Simulation summary

r²SCAN-D4//ωB97X-D3(BJ) run on gas-phase dissociative ionization e⁻ + SnMe(OH)3 → SnMe(OH)2⁺ + OH + 2 e⁻ (remark: not checked against measurements) finished: reaction threshold energy from thermochemistry at 0 K = 11.03 eV
ωB97M-V//ωB97X-D3(BJ) run on the gas-phase dissociative electron attachment e⁻ + RuCpEt(CO) → RuEt(CO) + Cp⁻ (remark: not checked against measurements) finished: reaction threshold energy from thermochemistry at 0 K = 2.32 eV
PBE0-D3(BJ)//ωB97X-D3(BJ) run on gas-phase DI process e⁻ + LaCl₃(C₂H₄) → 2e⁻ + LaCl₃⁺ + C₂H₄ (remark: not checked against measurements) finished: reaction threshold energy from thermochemistry at 0 K = 10.61 eV
ωB97M-V//ωB97X-D3(BJ) run on electron-induced dipolar dissociation of gaseous Rh(NH₂)₃ into Rh(NH₂)₂⁺ and NH₂⁻ (remark: not checked against measurements; a ground state's spin is unsure; spin-contaminated) finished: reaction threshold energy from thermochemistry at 0 K = 9.81 eV
r²SCAN-D4//ωB97X-D3(BJ) run on electron-induced dipolar dissociation of gaseous GaH₂(OH) into GaH₂⁺ and OH⁻ (remark: not checked against measurements) finished: reaction threshold energy from thermochemistry at 0 K = 10.02 eV
PBE0-D3(BJ)//ωB97X-D3(BJ) run on dissociative electron attachment to gas-phase PtOCl₂ yielding Cl⁻ and PtOCl (remark: not checked against measurements; a ground state's spin is unsure) finished: reaction threshold energy from thermochemistry at 0 K = -1.30 eV
r²SCAN-D4//ωB97X-D3(BJ) run on the gas-phase dissociative ionization e⁻ + AsClBr → AsBr⁺ + Cl + 2 e⁻ (remark: not checked against measurements) finished: reaction threshold energy from thermochemistry at 0 K = 12.03 eV
B2GP-PLYP-D3(BJ)//ωB97X-D3(BJ) run on NbI₄⁺ + I + 2e⁻ channel in electron ionization of gaseous NbI₅ (remark: not checked against measurements) finished: reaction threshold energy from thermochemistry at 0 K = 8.50 eV
CCSD(T)//ωB97X-D3(BJ) run on gas-phase dissociative ionization e⁻ + BMe(OH) → BMe + OH⁺ + 2 e⁻ (remark: not checked against measurements) finished: reaction threshold energy from thermochemistry at 0 K = 17.98 eV
r²SCAN-D4//ωB97X-D3(BJ) run on gas-phase dissociative ionization e⁻ + Zr(NMe2)(OH) → Zr(NMe2) + OH⁺ + 2 e⁻ (remark: not checked against measurements; a ground state's spin is unsure) finished: reaction threshold energy from thermochemistry at 0 K = 18.49 eV
B2GP-PLYP-D3(BJ)//ωB97X-D3(BJ) run on gas-phase EI fragmentation pathway MnO₃Cl + e⁻ → MnO₂Cl + O⁺ + 2e⁻ (remark: not checked against measurements; the double hybrid and the other functionals disagree; a ground state's spin is unsure; spin-contaminated) finished: reaction threshold energy from thermochemistry at 0 K = 20.19 eV
CCSD(T)//ωB97X-D3(BJ) run on dissociative electron attachment to gas-phase AlH₂(CF₃) yielding H⁻ and AlH(CF₃) (remark: not checked against measurements) finished: reaction threshold energy from thermochemistry at 0 K = 2.87 eV
PBE0-D3(BJ)//ωB97X-D3(BJ) run on gas-phase dissociative electron attachment e⁻ + EtCOMe → CH3CO + C2H5⁻, parent molecule: 2-butanone (remark: not checked against measurements) finished: reaction threshold energy from thermochemistry at 0 K = 3.82 eV
CCSD(T)//ωB97X-D3(BJ) run on the gas-phase ion-pair formation e⁻ + RuClBr3 → RuBr3⁺ + Cl⁻ + e⁻ (remark: not checked against measurements; some of this molecule's thresholds have a large triples correction; a ground state's spin is unsure) finished: reaction threshold energy from thermochemistry at 0 K = 8.08 eV
r²SCAN-D4//ωB97X-D3(BJ) run on gas-phase ion-pair dissociation e⁻ + RhOBr → RhBr⁺ + O⁻ + e⁻ (remark: not checked against measurements) finished: reaction threshold energy from thermochemistry at 0 K = 11.34 eV
r²SCAN-D4//ωB97X-D3(BJ) run on electron-induced dipolar dissociation of gaseous VO(NH₂)₃ into VO(NH₂)₂⁺ and NH₂⁻ (remark: not checked against measurements) finished: reaction threshold energy from thermochemistry at 0 K = 10.32 eV